With HSE06, we obtain for BaAlGaSe4 (Ama2) (-3% uniaxial strain along [001]) a calculated Eg^dir of 3.523 eV. Calculations on alpha′-Ag3In (Pm-3m) with LDA (VWN) yield a calculated band gap of 0.00 eV. With PBEsol, we obtain for Y₂AsTe (R3m) a N(E) within ~0.2 eV of EF of 0.510 states/eV per atom, a mean magnitude of the group velocity on the Fermi surface of 3.853 10⁵ m/s, a G_Hill of 45.96 GPa, a VRH Young's modulus of 114.2 GPa, a C11 of 122.0 GPa and a C12 of 43.37 GPa. With PBEsol, we obtain for 4H-zinc sulphide (+2.4% biaxial strain in the (0001) plane) a unit-cell edge length a of 3.877 angstrom, a c-axis length of 12.21 angstrom, a ρ_calc of 4.070 g/cm^3, a mean distance to the closest neighbouring atom of 2.330 angstrom, a shortest S–neighbor distance in the first coordination shell of 2.327 angstrom and a d_max from S to its first coordination shell of 2.354 angstrom. In the lab, unstrained ZnS (4H, P63mc) shows a = 3.81, c = 12.45 Å. In the lab, unstrained ZnS (wurtzite, P63mc) shows a density of 4 g/cm³. With PBEsol, we obtain for Mo₂RhCu (P4/mmm) a C13 of 208.8 GPa, a C33 of 357.7 GPa, a C44 of 127.8 GPa, a Poisson's ratio νH in the Hill approximation of 0.338, a longitudinal sound speed in the polycrystalline material of 5.984 km/s and a polycrystalline shear wave velocity of 2.962 km/s. With r2SCAN, we obtain for CsRbY₂O₄ (P-6m2) a lowest q = 0 optical phonon frequency ν_opt (minus sign if imaginary) of 48.00 cm^-1, an average ε∞ of 3.641, a static refractive index n(0) averaged over directions of 1.908 and a signed birefringence (nε − nω) of -0.070. Calculations on Pb3Hg3S4Se2 (P3m1) with B3PW91 yield a calculated band gap of 1.21 eV. Calculations on ZnZr₂Ti (P4/mmm) with LDA (remark: doubtful: it relaxed to a cell whose proportions differ from the given one's by over 8%) yield a mean atomic volume of 18.3 Å^3/atom. With r2SCAN+D3(BJ), we obtain for Sr2GeO4 (P21/m) a mean atomic volume of 15.5 Å^3/atom. Calculations on KAlSbH (R3m) with vdW-DF3-opt1 yield a ΘD (elastic) of 262.6 K. Calculations on NaHgSbS₄ (I-4) with LDA yield a mean atomic volume of 27.0 Å^3/atom. With MACE-MPA-0 (machine-learned potential), we obtain for CoPdP (P4/nmm) a formation energy from the elements of -0.60 eV/atom. Calculations on Mg₆CdO₇ (Immm) with HSE12 yield a calculated Eg^dir of 5.221 eV. With PET-MAD-S 1.6 (machine-learned potential), we obtain for Au6CdAg (Cmmm) a G_Hill of 22.48 GPa, a VRH Young's modulus of 63.03 GPa, a Poisson's ratio νH in the Hill approximation of 0.402, a longitudinal sound speed in the polycrystalline material of 2.912 km/s, a polycrystalline shear wave velocity of 1.180 km/s and a ΘD (elastic) of 151.7 K. With PET-OMAD-S (machine-learned potential), we obtain for CdGa₄Sb₄Se (R3m) a C44 of 20.59 GPa, a Poisson's ratio νH in the Hill approximation of 0.288, a longitudinal sound speed in the polycrystalline material of 3.781 km/s, a polycrystalline shear wave velocity of 2.064 km/s and a ΘD (elastic) of 224.5 K. Calculations on CsLiGeF₆ (P312) with r2SCAN (remark: without LO-TO splitting) yield a highest Γ-point phonon frequency of 610 cm^-1.